Calculated properties

r2SCAN+rVV10 gives orthorhombic HfAsTe in Immm (remark: without scattering by electrons; metallic, and in good metals electrons carry most of the heat; the lattice part leaves out scattering by electrons, so may be too high) a lattice thermal conductivity κa at 300 K from r2SCAN BTE calculations of 14.56 W m⁻¹ K⁻¹, a b-axis κl at T = 300 K obtained by solving the BTE with the r²SCAN functional of 15.27 W m⁻¹ K⁻¹, a c-axis κ_lat at 300 K from first-principles Boltzmann transport (r²SCAN) of 10.83 W m⁻¹ K⁻¹, an isotopically pure average lattice thermal conductivity at 300 K (r2SCAN, BTE) of 14.28 W m⁻¹ K⁻¹ and a r2SCAN Boltzmann-transport lattice thermal conductivity κl along the best-conducting direction at 300 K of 15.27 W m⁻¹ K⁻¹.

DFT (PBEsol) gives the (210) surface of LaPdSn in Pnma a work function φ of 3.4 eV.

strained cells' levels (r2SCAN, without spin-orbit coupling) predicts that hexagonal Sr3(BO3)As in P6_3/mmc (temperature: 900, bands: hse06, carriers: holes, doping: 19) has a hole deformation potential of 2.6 eV.

G0W0 from r2SCAN, before the exciton gives HfGeO4 in I41/a a calculated Eg (G0W0, no excitonic correction) of 6.91 eV.

r2SCAN, with independent particles predicts that Mn5SiC in Cmcm has a k_film(193 nm) of 2.05 and a 193 nm refractive index (RI) of the film of 1.70.

r2SCAN+rVV10 gives monoclinic Zr5Se8 in Cm a bulk modulus of 50 GPa.

r2SCAN meta-GGA predicts that monoclinic Ca2HoTaO6 in P2_1/c has a lattice thermal conductivity κa at 300 K from r2SCAN BTE calculations of 3.04 W m⁻¹ K⁻¹, a b-axis κl at T = 300 K obtained by solving the BTE with the r²SCAN functional of 2.97 W m⁻¹ K⁻¹, a c-axis κ_lat at 300 K from first-principles Boltzmann transport (r²SCAN) of 3.15 W m⁻¹ K⁻¹, a r2SCAN BTE mean free path Λ50 at 50% thermal conductivity accumulation at 300 K of 25.9 nm, an isotopically pure average lattice thermal conductivity at 300 K (r2SCAN, BTE) of 3.13 W m⁻¹ K⁻¹ and a 4ph scattering rate Γ_4ph normalised by the total rate for heat-carrying modes at 300 K (BTE with r2SCAN force constants) of 14.1 %.

HSE06 hybrid DFT predicts that monoclinic Mn3Ga2O8 in C2/m (remark: without scattering by spins) has a lattice thermal conductivity κa at 300 K (Boltzmann transport, HSE06 hybrid functional) of 9.00 W m⁻¹ K⁻¹, a lattice thermal conductivity κb at 300 K from HSE06 BTE calculations of 14.59 W m⁻¹ K⁻¹, a κL,c (300 K, BTE, HSE06) of 8.10 W m⁻¹ K⁻¹, a HSE06-BTE average κ_lat at 300 K with no isotope scattering of 10.54 W m⁻¹ K⁻¹ and a lattice thermal conductivity (LTC) along the highest-LTC direction, HSE06-BTE, 300 K of 14.59 W m⁻¹ K⁻¹.

PBEsol, with HSE06's band energies predicts that rhombohedral BiScO3 in R3c has an acoustic-mode share of the resistance to electron transport, to the nearest 5 percent of 10 %, a τm (electrons) of 13 fs, an electron mobility along the highest-mobility axis (full matrix elements) of 28 cm²/(V s), a thermopower magnitude at an electron density of 10¹⁸ cm⁻³ from the same model of 500 μV/K, a DOS effective mass m*d of electrons with HSE06 band energies of 1.68 m0 and a basal-plane electron mobility (tetragonal, trigonal or hexagonal crystal) of 26 cm²/(V s).

r2SCAN meta-GGA predicts that hexagonal Co7Pd in P-6m2 has a maximum on-site magnetic moment of 1.99 μB, a saturation magnetization of 1.69 T, a spin polarization ratio at the Fermi energy (absolute value) of 69 % and an energetic preference for ferromagnetism over the lowest-lying alternative ordering of 147 meV per magnetic atom.

r2SCAN+rVV10 gives Mg3CdS4 in P-43m a D_calc of 2.83 g/cm³, an energy above the lowest-energy combination of other phases of 43 meV/atom and an atomisation energy per atom of 3.81 eV atom⁻¹.

r2SCAN meta-GGA predicts that the (310) facet of tetragonal Nb4CoSi in P4/mcc (non-spin-polarized) has a work function φ of 4.1 eV.

HSE06 hybrid DFT gives indium beta-alumina (InAl11O17) a ΔHf of -3.0 eV atom⁻¹.

r2SCAN, for the best-conducting or the mean polarisation predicts that monoclinic Mg6TlIn3 in P2_1/m (wavelength: 1240, thickness: 10) has a lowest plasmon energy for the most conductive or the average polarisation of 11.24 eV.

r2SCAN meta-GGA gives the (101) surface of YCuSb2 in P4/nmm a work function φ of 4.5 eV.

r2SCAN meta-GGA predicts that trigonal Rb3DyV2O8 in P-3m1 has a ΔHf of -2.8 eV atom⁻¹.

G0W0 from r2SCAN gives chalcopyrite MgSiP2 a calculated minimum direct gap minus fundamental gap from G0W0, excluding exciton binding of 0.00 eV.

r2SCAN+rVV10 gives monoclinic Ag2CdGeTe3Se in Cm a D_calc of 5.94 g/cm³, an energy above the lowest-energy combination of other phases of 26 meV/atom and an atomisation energy per atom of 2.93 eV atom⁻¹.

AMSET without the carriers' screening of phonons (r2SCAN's bands fitted to HSE06's, with spin-orbit coupling) predicts that K3AsSe3 in P213 has a μp at 600 K from AMSET of 0.0 cm²/(V s), a peak thermoelectric power factor (PF) for holes calculated with AMSET at 600 K of 0.3 μW/(cm K²), a Seebeck coefficient calculated with AMSET at 600 K and a hole concentration of 10¹⁹ cm⁻³ of 555 μV/K, a dimensionless figure of merit at 600 K, optimized over hole concentration, for an assumed phonon thermal conductivity of 0.02, a hole mobility μh at 600 K along the second-highest-mobility axis (AMSET) of 0.0 cm²/(V s) and an inverse hole lifetime due to polar phonons in the impurity-free crystal at 600 K of 1347.7 per ps.

r2SCAN0 predicts that trigonal BaSr2O3 in P-3m1 has an optical dielectric constant of 3.35, a lowest zone-centre optical mode frequency of 70 1/cm and a max. Gamma-point phonon frequency (incl. LO/TO splitting) of 467 1/cm.

r2SCAN meta-GGA gives monoclinic CoTeO4 in P2_1/c a D_calc of 6.26 g/cm³, an energy above the lowest-energy combination of other phases of 12 meV/atom and an atomisation energy per atom of 4.19 eV atom⁻¹.

Eliashberg theory (on r2SCAN's linear response, with PBEsol's spin-orbit correction) gives orthorhombic Ba3Pt4In4 in Immm a Sommerfeld constant from r2SCAN with any spin-orbit coupling correction included of 13.12 mJ/(mol K²), a superconducting transition temperature from anisotropic Eliashberg theory in r2SCAN, including any correction for spin-orbit coupling of 0.0 K, an EPC constant λ (r2SCAN, SOC-corrected where applicable) of 0.36, a Tc from the isotropic Eliashberg equations using r2SCAN with any SOC correction applied of 0.0 K, a λep⟨(ħω)²⟩ of 40.3 meV² and a logarithmic moment ω_log of the Eliashberg spectral function at the r2SCAN level, after any spin-orbit correction of 8.6 meV.

HSE06 hybrid DFT predicts that trigonal CaAlSiH in P3m1 has a calculated bandgap energy of 0.9 eV.

r2SCAN meta-GGA gives trigonal SrZn2As2 in P-3m1 a high-frequency dielectric constant ε∞ (r2SCAN) of 10.77.